Computed values

Calculations on triclinic CuMn2CrO6 (#1) (at a temperature of 300 K) with r²SCAN+U yield a median heat-carrier MFP of 55 nm, a median group speed of heat-conducting phonon modes of 3.9 km/s and a median lifetime of heat-carrying phonons of 12 ps.
Calculations on orthorhombic SmBr3 (#63) (at a temperature of 600 K) with r²SCAN+rVV10 yield a median heat-carrier MFP of 6.3 nm, a median group speed of heat-conducting phonon modes of 1.6 km/s and a median lifetime of heat-carrying phonons of 3.8 ps.
With r²SCAN, we obtain for tetragonal Hf2NiRuSb2 (#122) (at a temperature of 300 K) a median heat-carrier MFP of 71 nm, a median group speed of heat-conducting phonon modes of 2.5 km/s and a median lifetime of heat-carrying phonons of 23 ps.
With r²SCAN+rVV10, we obtain for trigonal WSeS (#164) (at a temperature of 300 K) a median heat-carrier MFP of 200 nm, a median group speed of heat-conducting phonon modes of 2.8 km/s and a median lifetime of heat-carrying phonons of 53 ps.
With r²SCAN+rVV10, we obtain for rhombohedral CdInPSe (#160) (at a temperature of 600 K) a median heat-carrier MFP of 55 nm, a median group speed of heat-conducting phonon modes of 2.0 km/s and a median lifetime of heat-carrying phonons of 25 ps.
Calculations on triclinic BaNiP2O7 (#2) (at a temperature of 300 K) with r²SCAN+U yield a median heat-carrier MFP of 20 nm, a median group speed of heat-conducting phonon modes of 2.6 km/s and a median lifetime of heat-carrying phonons of 7.3 ps.
With r²SCAN+U, we obtain for monoclinic Cu2NiGeO4 (#10) (at a temperature of 600 K) a median heat-carrier MFP of 43 nm, a median group speed of heat-conducting phonon modes of 3.7 km/s and a median lifetime of heat-carrying phonons of 13 ps.
Calculations on monoclinic Gd2WO6 (#13) (at a temperature of 600 K) with r²SCAN yield a median heat-carrier MFP of 19 nm, a median group speed of heat-conducting phonon modes of 2.6 km/s and a median lifetime of heat-carrying phonons of 6.1 ps.